First-principles data

crystal, case, functional, result
the first transition state in the aqueous cleavage of the Si-Si bond of Si(OH)3-SiH(SiH3)2 (a cluster model of silicon) by water, "3 further explicit waters, in pure water, associative path; at this point: Si-O forms", ωB97M-V/SMD//B3LYP-D4, bond order (Wiberg) of the Si–Si linkage to the departing fragment 0.88; partial charge on the central Si from IAO population analysis 1.55 e; partial charge on the leaving silicon from intrinsic atomic orbital analysis -0.07 e; forming-bond Si–O Wiberg index 0.21
"intermediate of Si-Si bond oxidation by HO2⁻ in water, computed on the Si(SiH3)F2-SiH3 cluster model of silicon", "4 further explicit waters, etchant at 1 mol/L, multistep oxidation; at this point: adduct", ωB97M-V/SMD//B3LYP-D4, bond order (Wiberg) of the Si–Si linkage to the departing fragment 0.91; partial charge on the central Si from IAO population analysis 1.18 e; partial charge on the leaving silicon from intrinsic atomic orbital analysis 0.30 e; Wiberg bond index (WBI) for the new Si-O bond 0.53